compound	symmetry	case	theory	remark	result
the reaction Cu(hfac)2(g) + 2 Al(CH3CH(CH2)CH3)3(g) → CuAl2(s) + 4/7 Hhfac(g) + 6/7 CF2CCHCCF(g) + 6 CH3C(CH2)CH3(g) + 20/7 CO(g) + 6 HF(g)	-	Hhfac: hexafluoroacetylacetone (enol), hfac: hexafluoroacetylacetonate	ωB97M(2) with measured sublimation enthalpies and rev-vdW-DF2's formation energy of the solid	the same calculation in ωB97M-V missed its lab check	reaction enthalpy at 298 K 6.20 eV
rhombohedral YOF	R-3m	Fe on Y's site	DD-RSH-CAM	this method missed its lab check on levels	300 K emission peak width (FWHM) for capture of a VBM hole by the -1 charge state 0.83 eV
reaction Al(iPr-amd)(C2H5)* → Al(iPr-amd)* + C2H5* on Al-terminated NiAl(100)	-	iPr-amd: N,N'-diisopropylacetamidinate	RPBE//rev-vdW-DF2	this method puts whole depositions too far uphill	reaction energy with each species adsorbed separately -0.01 eV
the reaction SiH3N(CH3)2* → N(CH3)2* + SiH3* on Si-terminated Mo3Si(110) precovered with 17.7 Mo per nm²	-	1.35 nm² cell	optB88-vdW//rev-vdW-DF2	the same calculation in rev-vdW-DF2 missed its lab check on clean surfaces' barriers; it may split as it lands; further bonds break past the saddle	barrier height from the adsorbed reactant to the transition state 0.20 eV
SiO$_2$/4H-SiC(11-20)	-	C atom (bonded to 3 Si at 1.77 to 1.78 Å; 2.1 Å from the defect's centre; 5.5 Å into the 4H-SiC from the interface) at a Si vacancy (charge -3; spin moment 1 μB; 3.8 Å into the 4H-SiC from the interface) in a stack	HSE06 ΔSCF	atoms' shifts narrowly missed their lab check; one small model of the interface; the mean of any spin-split line	change in the same atom's C 1s binding energy on introducing the defect -3.13 eV
clean C54-TiSi$_2$(001)	-	F atom (bonded to Ti, and to Ti of the surface; one of 2 alike) of intact adsorbed TiF4, adsorbate coverage of 0.64 per nm²	PBEsol ΔSCF on r2SCAN+rVV10 geometries	its lab check passed, but had no case like this; the thin slab distorts; the surface is metastable, as it has a lower form	F 1s core-level binding energy relative to E$_F$ (calibrated against one experimental peak) 684.81 eV
interstitial Au in amorphous HfO$_2$	-	charge state +1, E$_F$ at midgap, averaged over the lowest-energy site of each cell	DD-PBE0 on r2SCAN geometries	not checked against measurements; a learned potential made the glass	solution energy relative to a free Au atom -0.85 eV
Si(110) capped by a monolayer of H, one on each topmost Si	-	etch step OH(g) → OH (on the site's own Si and its neighbour Si), with the surface's Si-Si parted (the first reaction of OH• near the Si-Si back bond of (*Si)(*SiH)2Si(OH)), 1.25 nm² slab cell	HSE06-D3(BJ)//r2SCAN+rVV10	this method missed its lab check on barriers; a barrierless path may exist; a lower path may exist; another bond may react more easily; semilocal DFT tends to lower or remove radicals' barriers	activation barrier relative to the initial state 0.16 eV; E$_{TS}$ relative to the separated reactants -1.78 eV; barrier height for the reverse reaction 0.17 eV
alpha-Al$_2$O$_3$	R-3c, no. 167	Ca-C pair ($\mathrm{Ca_{Al}}$–$\mathrm{C_{O}}$), charge -1, spin 1, about C1 symmetry, nucleus: Al with 5 O at 1.87 to 2.03 Å and 1 C at 1.91 Å, 1.91 Å from the atom with the most spin	r2SCAN on HSE06 geometries	the isotropic part lacks core polarization	²⁷Al isotropic hyperfine coupling constant -37.1 MHz; ²⁷Al anisotropic hyperfine constant b (A∥ = a + 2b) 0.88 MHz
hexagonal TaB$_2$	P6/mmm, no. 191	K diffusing by the vacancy mechanism, Ta-site substitutional–vacancy pair, vacancy also on the Ta site	RPBE on r2SCAN geometries	not checked against measurements	solute–vacancy binding energy (positive = attractive) -0.01 eV
OH-terminated α-cristobalite SiO$_2$(101) with 4.9 single Si-OH groups per nm²	-	band of the antisymmetric Ga-C stretch of CH3 bonded to Ga (one mode per cell) at the reacting site after the step O-SiMe3* + GaMe3 → O-GaMe2* + SiMe4 (earlier: SiMe3(NMe2) binds at O-H and loses NMe2 as HNMe2), 1.6 nm² per periodic cell	r2SCAN+rVV10	the product may have lower forms	mean length of the bonds involved in the stretch 1.947 Å; Cartesian interatomic force constant along the bond 12.8 eV/Å²
loss of one Cl atom from adsorbed AlCl$_2$ to the Rh(100) surface, leaving AlCl* and Cl*	-	-	harmonic transition-state theory on r2SCAN+rVV10//rev-vdW-DF2	the same calculation in rev-vdW-DF2 missed its lab check on barriers	base-10 logarithm of the forward reaction rate constant in s⁻¹ at 200 °C 12.2; base-10 logarithm of the forward reaction rate constant in s⁻¹ at 300 °C 12.2; base-10 logarithm of the forward reaction rate constant in s⁻¹ at 400 °C 12.1; log10 of the site-normalized backward rate constant in s⁻¹ at unit coverages, 300 °C 5.8
a-SiOₓ (x = 1.75, Si$_{40}$O$_{70}$ model)	-	one NH3 molecule, at one cell's bottleneck, in a ring of 7 Si and 6 O atoms, centred 2.39 Å from the nearest atom of the undisturbed glass, closest contact H to O 2.02 Å	r2SCAN on r2SCAN+rVV10 geometries	not checked against measurements; the glass is a bond-switching model	energy barrier for permeation from the gas phase to the highest saddle point on the most favourable path through the glass 0.54 eV; activation energy for diffusion, from the most stable site to the top of the easiest path through the glass 1.03 eV
SiH2I2 adsorbed on Si-terminated tetragonal MoSi2(112) precovered with 3.6 (Cp) per nm²	-	slab cell with a surface area of 1.65 nm²	rev-vdW-DF2	this method missed its lab check on clean surfaces; the search may have missed a lower arrangement of the layer	surface binding energy of the adsorbate, E$_b$ (negative if bound) -0.41 eV
Pd2Si	P-62m	Fe2P-type structure, in tension along [2-1-10], other stresses relaxed	DFT-r2SCAN	-	frequency of the softest non-translational phonon mode in a small supercell under 13.8% tensile strain (negative values denote imaginary modes) 0.88 THz
SiI$_3$CH$_3$ on the Si/Ti-terminated (0001) surface of Ti$_5$Si$_3$	-	-	optB88-vdW//rev-vdW-DF2	the same calculation in rev-vdW-DF2 missed its lab check on binding energies; the program warned about an electronic state; some starts fell apart, so it may be short-lived	adsorption Gibbs free energy ΔG$_{ads}$(T, p) at T = 200 °C and p = 10 Pa, harmonic approximation -0.48 eV; adsorption Gibbs free energy ΔG$_{ads}$(T, p) at T = 300 °C and p = 10 Pa, harmonic approximation -0.21 eV; adsorption Gibbs free energy ΔG$_{ads}$(T, p) at T = 400 °C and p = 10 Pa, harmonic approximation 0.06 eV